Formula	Case	Method	Remark	Result
amorphous In-Ga-Zn oxide (In:Ga:Zn = 2:3:1)	O atom (bonded to 1 In and 2 Ga; 3.12 Å from the defect) at an O vacancy holding one H (charge +1; as H on metal; the missing O was bonded to 1 In and 2 Ga; nearest metals Ga at 1.8 Å, In at 2.2 Å, Ga at 2.9 Å, Ga at 3.4 Å and Ga at 3.6 Å)	HSE06 on r2SCAN geometries	such values missed their lab check; a learned potential made the glass; includes a lasting rearrangement of the glass	nuclear quadrupole coupling constant C_Q of ¹⁷O 6.63 MHz
a-GaZnO (Ga:Zn = 1:1)	O atom (bonded to 2 Ga and 1 Zn; 2.69 Å from the defect) at an O vacancy (charge +2; the missing O was bonded to 2 Ga and 2 Zn; nearest metals Ga at 2.5 Å, Zn at 2.6 Å, Zn at 3.0 Å, Ga at 3.1 Å and Zn at 3.1 Å)	HSE06 on r2SCAN geometries	such values missed their lab check; a learned potential made the glass	nuclear quadrupole coupling constant C_Q of ¹⁷O 6.24 MHz
amorphous indium gallium zinc oxide with an atomic ratio of In:Ga:Zn = 1:3:2	O atom (bonded to 1 In and 2 Ga at 1.84 to 2.14 Å) (the lower in coupling of 2 such), quenched structure 5, no defects	HSE06 on r2SCAN geometries	such values missed their lab check; a learned potential made the glass	nuclear quadrupole coupling constant C_Q of ¹⁷O 6.11 MHz
InGaZnO<sub>4</sub> in the amorphous state	O atom (bonded to 1 In, 1 Ga and 1 Zn; 3.09 Å from the defect) at an O vacancy holding one H (charge +1; as H on metal; the missing O was bonded to 2 In and 2 Zn; nearest metals Zn at 1.9 Å, In at 2.0 Å, In at 2.4 Å, Zn at 2.5 Å and Zn at 3.8 Å)	LAK on r2SCAN geometries	such values missed their lab check; a learned potential made the glass	nuclear quadrupole coupling constant C_Q of ¹⁷O 4.79 MHz
amorphous In-Ga-Zn oxide (In:Ga:Zn = 10:1:1)	O atom (bonded to 4 In; to 3 In without the defect; 3.85 Å from the defect) at interstitial H (charge +1; as a hydroxyl; nearest metals In at 2.5 Å, In at 2.7 Å, Zn at 2.7 Å, In at 2.9 Å and In at 3.1 Å)	HSE06 on r2SCAN geometries	such values missed their lab check; a learned potential made the glass	nuclear quadrupole coupling constant C_Q of ¹⁷O 4.83 MHz
amorphous In-Ga oxide (In:Ga = 1:2)	O atom (bonded to 3 In and 1 Ga; 3.49 Å from the defect) at interstitial H (charge -1; as a hydroxyl; nearest metals Ga at 2.3 Å, Ga at 2.6 Å, Ga at 2.7 Å, In at 2.8 Å and Ga at 3.1 Å)	r2SCAN meta-GGA	such values missed their lab check; a learned potential made the glass; metals trap two of the electrons, and in HSE06 such forms are almost never as stable as charge +1; includes a lasting rearrangement of the glass	nuclear quadrupole coupling constant C_Q of ¹⁷O 2.65 MHz; η (EFG) 0.51
amorphous In-Zn oxide (In:Zn = 1:1)	O atom (bonded to 3 In and 1 Zn; 2.96 Å from the defect) at interstitial H (charge -1; as H on metal; nearest metals Zn at 1.6 Å, In at 2.1 Å, In at 2.3 Å, Zn at 2.6 Å and Zn at 3.1 Å)	r2SCAN meta-GGA	such values missed their lab check; a learned potential made the glass; usually not the lowest form at this charge; includes a lasting rearrangement of the glass	nuclear quadrupole coupling constant C_Q of ¹⁷O 2.74 MHz; η (EFG) 0.87
a-InZnO (In:Zn = 1:2)	O atom (bonded to 2 In and 1 Zn; 3.99 Å from the defect) at an O vacancy holding one H (charge -1; as H on metal; the missing O was bonded to 2 In and 2 Zn; nearest metals Zn at 1.9 Å, Zn at 2.0 Å, In at 2.2 Å, In at 2.4 Å and Zn at 3.3 Å)	r2SCAN meta-GGA	such values missed their lab check; a learned potential made the glass; it may ionize in a larger cell; metals trap two of the electrons, and in HSE06 such forms are almost never as stable as charge +1; the sign means little, as η is near 1	nuclear quadrupole coupling constant C_Q of ¹⁷O -2.10 MHz; η (EFG) 0.96
a-GaZnO (Ga:Zn = 1:5)	O atom (bonded to 4 Zn; 3.07 Å from the defect) at an O vacancy holding one H (charge +1; as H on metal; the missing O was bonded to 1 Ga and 3 Zn; nearest metals Zn at 1.5 Å, Zn at 2.1 Å, Zn at 2.1 Å, Ga at 2.4 Å and Zn at 3.4 Å)	r2SCAN meta-GGA	such values missed their lab check; a learned potential made the glass	nuclear quadrupole coupling constant C_Q of ¹⁷O 2.24 MHz; η (EFG) 0.47
Ga<sub>2</sub>O<sub>3</sub> in the amorphous state	O atom (bonded to 3 Ga; 2.71 Å from the defect) at interstitial H (charge +1; as a hydroxyl; nearest metals Ga at 2.5 Å, Ga at 2.6 Å, Ga at 2.6 Å, Ga at 3.2 Å and Ga at 3.3 Å)	HSE06 on r2SCAN geometries	such values missed their lab check; a learned potential made the glass	nuclear quadrupole coupling constant C_Q of ¹⁷O 6.18 MHz
amorphous In-Ga-Zn oxide (In:Ga:Zn = 2:2:1)	O atom (bonded to 1 Ga and 2 Zn; 3.37 Å from the defect) at interstitial H (charge -1; as H on metal; nearest metals Ga at 1.7 Å, Zn at 1.8 Å, Zn at 2.7 Å, Ga at 3.0 Å and Ga at 3.1 Å)	HSE06 on r2SCAN geometries	such values missed their lab check; a learned potential made the glass; usually not the lowest form at this charge	nuclear quadrupole coupling constant C_Q of ¹⁷O 3.51 MHz
amorphous indium gallium zinc oxide with an atomic ratio of In:Ga:Zn = 4:2:3	O atom (bonded to 3 In and 1 Zn at 2.04 to 2.34 Å), quenched structure 4, no defects	r2SCAN meta-GGA	such values missed their lab check; a learned potential made the glass	nuclear quadrupole coupling constant C_Q of ¹⁷O -0.72 MHz; η (EFG) 0.60